At the LAK on r2SCAN geometries level, an O atom (bonded to 1 In and 2 Ga; 3.15 Å from the defect) at interstitial H (charge -1; as a hydroxyl; nearest metals Zn at 2.4 Å, Zn at 2.4 Å, Zn at 2.5 Å, Zn at 2.5 Å and Ga at 2.6 Å) in amorphous InGaZnO4 of low density (4.75 g/cm³) (remark: such values missed their lab check; a learned potential made the glass; it may ionize in a larger cell; metals trap two of the electrons, and in HSE06 such forms are almost never as stable as charge +1) shows a quadrupole coupling C_Q of ¹⁷O of 3.69 MHz.